Computed values

Q: What does PBEsol+DMFT give for orthorhombic NiSi (nickel monosilicide) [Pmmn]?
A: The largest persistent d-electron local moment in the paramagnet is 0.015 Bohr magnetons, the maximum short-time (τ = 0) d-shell moment is 0.969 Bohr magnetons and the quasi-particle mass in units of the bare band mass is 1.112.

Q: What does PBEsol+DMFT give for Ti2Al2N [R-3m]?
A: The largest persistent d-electron local moment in the paramagnet is 0.119 Bohr magnetons, the maximum short-time (τ = 0) d-shell moment is 1.553 Bohr magnetons and the quasi-particle mass in units of the bare band mass is 1.133.

Task: estimate the PBEsol+DMFT result for tetragonal NiPt2Zn [P4/mmm].
Answer: largest persistent d-electron local moment in the paramagnet 0.383 Bohr magnetons, maximum short-time (τ = 0) d-shell moment 1.037 Bohr magnetons and quasi-particle mass in units of the bare band mass 1.714

Q: What does PBEsol+DMFT give for rock-salt columbium carbide?
A: The largest persistent d-electron local moment in the paramagnet is 0.068 Bohr magnetons, the maximum short-time (τ = 0) d-shell moment is 1.653 Bohr magnetons and the quasi-particle mass in units of the bare band mass is 1.056.

Task: estimate the PBEsol+DMFT result for LuScMn2Ru2Si4 [C222].
Answer: largest persistent d-electron local moment in the paramagnet 2.560 Bohr magnetons and maximum short-time (τ = 0) d-shell moment 2.944 Bohr magnetons

Task: estimate the PBEsol+DMFT result for tetragonal Fe2CuCo2NiGa2 [P-4m2].
Answer: largest persistent d-electron local moment in the paramagnet 2.240 Bohr magnetons and maximum short-time (τ = 0) d-shell moment 2.540 Bohr magnetons

Q: What does PBEsol+DMFT give for tetragonal InCrFBr2 [P4/mmm]?
A: The largest persistent d-electron local moment in the paramagnet is 3.914 Bohr magnetons and the maximum short-time (τ = 0) d-shell moment is 3.951 Bohr magnetons.

Q: What does PBEsol+DMFT give for rhombohedral CrMoGe2O4 [R-3m] (superlattice, 1/1 stacking)?
A: The largest persistent d-electron local moment in the paramagnet is 2.879 Bohr magnetons and the maximum short-time (τ = 0) d-shell moment is 3.031 Bohr magnetons.

Task: estimate the PBEsol+DMFT result for tetragonal MnVRh2 [P4/mmm] (superlattice, 1/1 stacking) (remark: not the ground state).
Answer: largest persistent d-electron local moment in the paramagnet 3.490 Bohr magnetons and maximum short-time (τ = 0) d-shell moment 3.671 Bohr magnetons

Task: estimate the PBEsol+DMFT result for NbP2 [C2/m].
Answer: largest persistent d-electron local moment in the paramagnet 0.000 Bohr magnetons, maximum short-time (τ = 0) d-shell moment 1.696 Bohr magnetons and quasi-particle mass in units of the bare band mass 1.045

Task: estimate the PBEsol+DMFT result for cubic MgZrCo4 [F-43m].
Answer: largest persistent d-electron local moment in the paramagnet 0.346 Bohr magnetons, maximum short-time (τ = 0) d-shell moment 1.461 Bohr magnetons and quasi-particle mass in units of the bare band mass 1.632

Q: What does PBEsol+DMFT give for orthorhombic Fe3Pt [Pmmn]?
A: The largest persistent d-electron local moment in the paramagnet is 1.291 Bohr magnetons, the maximum short-time (τ = 0) d-shell moment is 2.205 Bohr magnetons and the quasi-particle mass in units of the bare band mass is 2.644.

Q: What does PBEsol+DMFT give for monoclinic IrFe2Co2Ni [P2] (superlattice, 1/1 stacking)?
A: The largest persistent d-electron local moment in the paramagnet is 1.754 Bohr magnetons and the maximum short-time (τ = 0) d-shell moment is 2.364 Bohr magnetons.

Task: estimate the PBEsol+DMFT result for tetragonal Pd2Pt2NiCu3 [P4mm] (superlattice, 1/1 stacking).
Answer: largest persistent d-electron local moment in the paramagnet 0.498 Bohr magnetons, maximum short-time (τ = 0) d-shell moment 1.062 Bohr magnetons and quasi-particle mass in units of the bare band mass 1.465

Q: What does PBEsol+DMFT give for Ni4CuAu [P-3m1] (1 + 1 superlattice)?
A: The largest persistent d-electron local moment in the paramagnet is 0.372 Bohr magnetons, the maximum short-time (τ = 0) d-shell moment is 1.027 Bohr magnetons and the quasi-particle mass in units of the bare band mass is 2.502.

Q: What does PBEsol+DMFT give for orthorhombic Mn5Fe [Cmmm]?
A: The largest persistent d-electron local moment in the paramagnet is 0.742 Bohr magnetons, the maximum short-time (τ = 0) d-shell moment is 2.178 Bohr magnetons and the quasi-particle mass in units of the bare band mass is 1.895.

Task: estimate the PBEsol+DMFT result for YCo2Ge [Cmcm].
Answer: largest persistent d-electron local moment in the paramagnet 0.316 Bohr magnetons, maximum short-time (τ = 0) d-shell moment 1.457 Bohr magnetons and quasi-particle mass in units of the bare band mass 1.487

Task: estimate the PBEsol+DMFT result for C15 TiCo2 [Fd-3m].
Answer: largest persistent d-electron local moment in the paramagnet 0.239 Bohr magnetons, maximum short-time (τ = 0) d-shell moment 1.633 Bohr magnetons and quasi-particle mass in units of the bare band mass 1.401

Task: estimate the PBEsol+DMFT result for orthorhombic Pt2Rh2CuAl3 [Pmmm] (superlattice, 3/3 stacking).
Answer: largest persistent d-electron local moment in the paramagnet 0.057 Bohr magnetons, maximum short-time (τ = 0) d-shell moment 1.137 Bohr magnetons and quasi-particle mass in units of the bare band mass 1.057

Task: estimate the PBEsol+DMFT result for tetragonal HfNbMn2 [P4/mmm].
Answer: largest persistent d-electron local moment in the paramagnet 0.331 Bohr magnetons, maximum short-time (τ = 0) d-shell moment 1.892 Bohr magnetons and quasi-particle mass in units of the bare band mass 1.393

Q: What does PBEsol+DMFT give for L12 Pd3Sn [Pm-3m]?
A: The largest persistent d-electron local moment in the paramagnet is 0.007 Bohr magnetons, the maximum short-time (τ = 0) d-shell moment is 0.673 Bohr magnetons and the quasi-particle mass in units of the bare band mass is 1.026.

Task: estimate the PBEsol+DMFT result for CoNi [P4/nmm].
Answer: largest persistent d-electron local moment in the paramagnet 0.935 Bohr magnetons, maximum short-time (τ = 0) d-shell moment 1.660 Bohr magnetons and quasi-particle mass in units of the bare band mass 2.378

Q: What does PBEsol+DMFT give for Fe4InGa [P-3m1] (1 + 1 superlattice)?
A: The largest persistent d-electron local moment in the paramagnet is 1.906 Bohr magnetons and the maximum short-time (τ = 0) d-shell moment is 2.369 Bohr magnetons.

Task: estimate the PBEsol+DMFT result for tetragonal TaNbS [P4mm] (superlattice, 1/1 stacking).
Answer: largest persistent d-electron local moment in the paramagnet 0.112 Bohr magnetons, maximum short-time (τ = 0) d-shell moment 1.697 Bohr magnetons and quasi-particle mass in units of the bare band mass 1.059

Task: estimate the PBEsol+DMFT result for D022 VNi3.
Answer: largest persistent d-electron local moment in the paramagnet 0.248 Bohr magnetons, maximum short-time (τ = 0) d-shell moment 1.907 Bohr magnetons and quasi-particle mass in units of the bare band mass 1.415

Task: estimate the PBEsol+DMFT result for orthorhombic Zr2Ir3Ni3 [Pmmm].
Answer: largest persistent d-electron local moment in the paramagnet 0.151 Bohr magnetons, maximum short-time (τ = 0) d-shell moment 1.043 Bohr magnetons and quasi-particle mass in units of the bare band mass 1.322

Task: estimate the PBEsol+DMFT result for tetragonal CrRu2Zn2 [I4/mmm].
Answer: largest persistent d-electron local moment in the paramagnet 0.546 Bohr magnetons, maximum short-time (τ = 0) d-shell moment 2.053 Bohr magnetons and quasi-particle mass in units of the bare band mass 1.375

Q: What does PBEsol+DMFT give for tetragonal Ti2Pt [I4/mmm]?
A: The largest persistent d-electron local moment in the paramagnet is 0.071 Bohr magnetons, the maximum short-time (τ = 0) d-shell moment is 1.631 Bohr magnetons and the quasi-particle mass in units of the bare band mass is 1.134.

Q: What does PBEsol+DMFT give for cubic CoNi3Se4 [P-43m]?
A: The largest persistent d-electron local moment in the paramagnet is 0.481 Bohr magnetons, the maximum short-time (τ = 0) d-shell moment is 1.567 Bohr magnetons and the quasi-particle mass in units of the bare band mass is 1.476.

Q: What does PBEsol+DMFT give for tetragonal FePdNi2 [P4/mmm]?
A: The largest persistent d-electron local moment in the paramagnet is 2.716 Bohr magnetons and the maximum short-time (τ = 0) d-shell moment is 2.879 Bohr magnetons.

Q: What does PBEsol+DMFT give for Mn2C [I4/mcm]?
A: The largest persistent d-electron local moment in the paramagnet is 0.508 Bohr magnetons, the maximum short-time (τ = 0) d-shell moment is 2.000 Bohr magnetons and the quasi-particle mass in units of the bare band mass is 1.613.

Task: estimate the PBEsol+DMFT result for monoclinic SrCaVO3 [P2/c] (superlattice, 2/2 stacking) (remark: not the ground state).
Answer: largest persistent d-electron local moment in the paramagnet 2.925 Bohr magnetons and maximum short-time (τ = 0) d-shell moment 3.002 Bohr magnetons